Computed values

r²SCAN+rVV10 on rescaled rev-vdW-DF2 geometries predicts that the Al₃Ta(110) slab with one B atom substituted at the Ta site 4.0 Å below its Al-terminated surface (B displaced from the lattice site after relaxation) (remark: the same calculation in rev-vdW-DF2 missed its lab check on pure metals) has a formation energy of substitutional B at the Ta site relative to BH₃(g) − 3/2 H₂(g) and Ta(s) of 2.60 eV.

HSE06 hybrid DFT predicts that Au adatom on free-standing monolayer h-BN (remark: such sites, shapes and spins missed their lab check) has an overall spin moment when the charge is -1 of 0.0 μB, a nearest-neighbour Au–B distance in charge state -1 of 2.30 Å and an Au Bader charge, charge state -1 of -0.68 e.

r2SCAN meta-GGA predicts that a freestanding 0.67-nm-thick (110)-oriented thin film of cubic W (space group #229) (thickness: 3 atomic layers, top-side adsorbate: ordered N at 7 atoms/nm², temperature: 300 K, transport direction: [001]) (remark: not checked against measurements) has a ballistic conductance per unit width at E − EF = -0.2 eV of 7.97 G₀/nm, a ballistic conductance per unit width at E − EF = -0.1 eV of 8.77 G₀/nm, a ballistic conductance per unit width at E − EF = +0.1 eV of 7.05 G₀/nm and a ballistic conductance per unit width at E − EF = +0.2 eV of 6.01 G₀/nm.

r²SCAN ΔSCF on r²SCAN+rVV10 geometries gives a C atom (bonded to H and 2 C, and to Al of the surface) of intact adsorbed MgCp2 on non-crystalline Al₂O₃ carrying 7.2 OH per nm² of surface (at a coverage of 0.90/nm²) (remark: its lab check passed, but had no case like this; one small patch, and a learned potential made the glass; the surface is metastable, as it has a lower form; partly dissociated, with a bond stretched by over 18%; a bond of the surface opens) a C 1s core ionization energy (relative to the vacuum level of the surface with no adsorbate, calibrated using one experimental peak) of 288.35 eV.

DD-r²SCAN predicts that a P-on-Si substitution in alpha-quartz SiO₂ (space group #154) (net spin moment: 1 μB for charge 0, 0 μB for charge -1, metastable defect configuration for charge -1) (remark: one charge is never the lowest (negative U); such values missed their lab check) has a vertical emission energy for recombination of a conduction band electron with the defect in charge state 0 of 0.69 eV, a vertical optical ionization energy, electron to the conduction band, initial charge state -1 of 5.08 eV, a vertical photoluminescence energy for hole capture at charge -1 of 5.50 eV and an E_opt (vertical), hole photoionization to the valence band from charge 0 of 9.89 eV.

HSE06 hybrid DFT gives full-Heusler ScNi₂In (DFT-r2SCAN optimised crystal structure) a ρ₀λ figure of merit in the constant-mean-free-path approximation of 9.06 ×10⁻¹⁶ Ω m².

r2SCAN meta-GGA gives the 12 O atoms (those within 4 Å of the defect) at an O vacancy holding one H (charge +1; as H on metal; the missing O was bonded to 3 In and 1 Ga; nearest metals Ga at 1.9 Å, In at 2.2 Å, In at 2.5 Å, In at 2.8 Å and In at 3.2 Å) in a-In-Ga-O (cation ratio In:Ga = 1:1) (remark: not checked against measurements; a learned potential made the glass; without the cell's charged background, about 0.2 eV higher per unit of positive charge) a mean initial-state ΔEB(O 1s) relative to the same atoms with no defect of 0.16 eV.

LAK on r²SCAN geometries gives an H atom (neighbours Zn at 1.78 Å (which has 4 O), Zn at 1.80 Å (4 O); nearest O at 2.46 and 2.51 Å) with the most spin in its sphere at interstitial H (charge 0; as H on metal; nearest metals Zn at 1.8 Å, Zn at 1.8 Å, Zn at 2.5 Å, Zn at 2.6 Å and Ga at 2.8 Å) in amorphous InGaZnO₄ with a low mass density of 5.53 g cm⁻³ (remark: a learned potential made the glass; the structure isn't a minimum in HSE06; this form is never the stable one in HSE06) a s-like net spin within the atom's PAW radius of 0.189 electrons.

ωB97M-V//ωB97X-D3(BJ) gives the gas-phase dissociation MoO2Cl2(NMe3)⁺ (in loosely held pieces) → MoOCl2(NMe3)⁺ + O (remark: not checked against measurements) an E_diss at 0 K of 4.19 eV.

rev-vdW-DF2//r²SCAN+rVV10 predicts that AlMe3 adsorbed on hydroxylated β-Ga2O3(010), with 5.8 terminal OH and 5.8 bridging OH per nm² (0.73 intact molecules per nm²) (remark: not checked against measurements; at best metastable, as a reacted form is lower in r2SCAN+rVV10) has a binding energy relative to ½ Al2Me6(g) (negative = more stable than the free dimer) of -0.87 eV.

r²SCAN-D4//PBE0-D3(BJ) predicts that the gas-phase reaction Bi(OtBu)3 + H2O → Bi(OH)(OtBu)2 + tBuOH (remark: not checked against measurements; the barrier from the reactants' complex may be much higher) has a one-step activation enthalpy at 298 K relative to the separated reactants of 6.2 kJ mol⁻¹.

PBE0-D3(BJ)//ωB97X-D3(BJ) gives the gas-phase dissociation ZrCl3(NMe2) → ZrCl2(NMe2) + Cl (remark: not checked against measurements) a bond dissociation energy (BDE) at 0 K of 4.96 eV.

r²SCAN+rVV10 predicts that the reaction Hf* + F* + Al(CH3)3(g) → Hf(CH3)* + AlF(CH3)2(g) at a top Hf atom (originally bonded to 6 F) on HfF₄ (100) surface (1.52 nm² surface cell) (remark: not checked against measurements) has a ΔE_uptake of the ligand of 0.18 eV.

r²SCAN+rVV10 gives diffusion of the Si self-interstitial along the coincidence interface of tetragonal MoSi2(110) with two sheets of graphene (4:13 interface supercell, layers twisted by 13.9°, graphene lattice strained 2.1% and 1.8%) (remark: the same calculation in r2SCAN missed its lab check; an idealized interface) a migration barrier along [-111] of 1.05 eV, a migration energy barrier for the in-plane direction perpendicular to [-111] of 1.05 eV, a minimum migration barrier over directions, relative to the bulk value of 0.62 eV and a migration barrier in the easiest direction minus the bulk's, plus the segregation energy of -4.14 eV.

r2SCAN meta-GGA gives a W-on-Hf substitution adjacent to a F-on-O substitution in monoclinic ordered Hf₀.₅Zr₀.₅O₂ (space group #7) (ordered alloy, lowest-energy configuration for each charge state) (remark: the supercell may bias an open shell's anisotropy; not checked against measurements) a dE_f/dε for biaxial strain in the (001) plane, tension positive, q = 0 of -32 meV/% and a dE_f/dε (uniaxial stress ∥ [100], tensile ε > 0, q = 0) of -21 meV/%.

harmonic transition-state theory on optB88-vdW//rev-vdW-DF2 predicts that the surface reaction CH₃NHC_ads → CH₃NC_ads + H_ads on single-crystal Rh(111) (remark: the same calculation in rev-vdW-DF2 missed its lab check on barriers) has a decadic logarithm of the forward rate coefficient in s⁻¹ at 200 °C of 0.3, a decadic logarithm of the forward rate coefficient in s⁻¹ at 300 °C of 2.5, a decadic logarithm of the forward rate coefficient in s⁻¹ at 400 °C of 4.0 and a lg(k_rev/s⁻¹) at 300 °C, site-normalised, unit coverages of 3.4.